First-principles data

When F/Au(111) (single adatom) is calculated with transition-state theory on RPBE with r2SCAN+rVV10's prefactor (remark: the same calculation in r2SCAN+rVV10 missed its lab check on barriers; only a scale, as the barrier is under 3 kT), the rate per path of hopping in the easiest direction (100 °C) is 2.7e+11 s⁻¹, the rate per path of hopping in the easiest direction (250 °C) is 5.6e+11 s⁻¹ and the rate per path of hopping in the easiest direction (400 °C) is 8.4e+11 s⁻¹.